transition-state theory on rev-vdW-DF2//r²SCAN+rVV10 predicts that tetrakis(dimethylamido)hafnium adsorbed on a full inhibitor layer of phenylphosphonic acid (bound by PhPO3H2 + OH* → PC6H5O3* + H* + H2O; 3.3 per nm²) on amorphous HfO2 film surface with an areal OH density of 6.7/nm² (in-plane cell area 1.19 nm², pressure of the gas 10 Pa) (remark: not checked against measurements; one patch of a glass that a learned potential made; with estimated vibrations) has a log10 of the equilibrium fractional coverage by the intact molecule at 250 °C, ignoring reactions of -8.1. transition-state theory on r²SCAN+rVV10 gives tetrakis(dimethylamido)hafnium adsorbed on a full inhibitor layer of octylphosphonic acid (bound by OctPO3H2 + OH* → PC8H18O3* + H2O; 4.1 per nm²) on amorphous SiO2 with 4.1 OH per nm² (1.45 nm² cell) (remark: not checked against measurements; one patch of a glass that a learned potential made; the slab has a lower form; with estimated vibrations) an activation energy of non-dissociative desorption at 250 °C (Arrhenius) of 0.69 eV, a log10 of the pre-exponential factor for molecular desorption in s⁻¹ at 250 °C of 19.1, a log10 of the rate coefficient for molecular desorption in s⁻¹ at 150 °C of 10.9 and a log10 of the rate coefficient for molecular desorption in s⁻¹ at 250 °C of 12.5. r²SCAN+rVV10 gives the reaction Si(OH)(OtBu)3 → C12H27O4Si* + H* (by O-H scission; Si(OH)(OtBu)3 = tris(tert-butoxy)(hydroxy)silane) at a full inhibitor layer of aniline (bound by aniline → C6H6N* + ½ H2; 1.9 per nm²), less one molecule per cell, on clean (0001) facet of Ru (A = 1.57 nm² per cell) (remark: an unconfirmed saddle) a Bader atomic charge of the O atom taking part in the reaction, at the transition state of -1.47 e and a Bader atomic charge of the H atom taking part in the reaction, at the transition state of 0.59 e. optB88-vdW//r²SCAN+rVV10 gives the reaction O-H* + Hf(NMe2)4 → O-Hf(NMe2)3* + HNMe2 (Hf(NMe2)4 = tetrakis(dimethylamido)hafnium) at a full inhibitor layer of bis(dimethylamino)dimethylsilane (bound by SiMe2(NMe2)2 + H* → SiC4H12N* + C2H7N; 2.0 per nm²), less one molecule per cell, on amorphous MoO3 with 4.1 OH/nm² (model of the native oxide on Mo) (A = 1.46 nm² per cell) (remark: not checked against measurements; from a constrained structure, not a true saddle; its electronic state is in doubt; one patch of a glass that a learned potential made) an apparent barrier (transition state vs. separated reactants) of -1.85 eV and a barrier height measured from the adsorbed state of 0.28 eV. rev-vdW-DF2//r²SCAN+rVV10 gives AlCl3 adsorbed on clean (110) facet of Mo (A = 1.12 nm² per cell) (remark: this method missed its lab check on desorption) a molecular adsorption energy, E(surface + molecule) − E(surface) − E(molecule) of -2.67 eV. transition-state theory on optB88-vdW//r²SCAN+rVV10 gives the reaction MoCl5 → MoCl5* (between the inhibitors) at a full inhibitor layer of CF3C2H4SH (bound by CF3C2H4SH → C3H4SF3* + ½ H2; 6.1 per nm²), less one molecule per cell, on bare W(110) (1.48 nm² cell, gas at 10 Pa) (remark: not checked against measurements; from a constrained structure, not a true saddle; the inhibitors move aside, over an unknown barrier; the reference layer relaxed to a lower form; the top may be a constrained point on the way into the layer; with estimated vibrations) a log10 of the rate constant from the adsorbed state in s⁻¹ at 400 °C of -0.1. r²SCAN+rVV10 predicts that the reaction Ru(tmm)(CO)3 → Ru(tmm)(CO)2* + CO* (Ru(tmm)(CO)3 = tricarbonyl(trimethylenemethane)ruthenium) at a full inhibitor layer of phenylphosphonic acid (bound by PhPO3H2 → PC6H6O3* + ½ H2; 4.5 per nm²) on clean (100) surface of TiN (A = 1.78 nm² per cell) (remark: not checked against measurements; from a constrained structure, not a true saddle; its electronic state is in doubt) has a barrier height measured from the adsorbed state of 4.23 eV. transition-state theory on rev-vdW-DF2//r²SCAN+rVV10 gives the reaction MoCl5 → MoCl4* + Cl* at a full inhibitor layer of butanethiol (bound by BuSH → C4H9S* + ½ H2; 5.6 per nm²), less one molecule per cell, on bare Cu(110) (1.08 nm² cell, gas at 10 Pa) (remark: not checked against measurements; from a constrained structure, not a true saddle; the adsorbed precursor is ionized, so this holds only at about one per cell; the inhibitors move aside, over an unknown barrier; the top may be a constrained point on the way into the layer; with estimated vibrations) a log10 of the site-normalized net reaction rate in s⁻¹ at 250 °C, with competing channels neglected of 4.1, a log10 of the site-normalized net reaction rate in s⁻¹ at 400 °C, with competing channels neglected of 2.7 and a log10 of the site-normalized net reaction rate in s⁻¹ at 550 °C, with competing channels neglected of -0.2.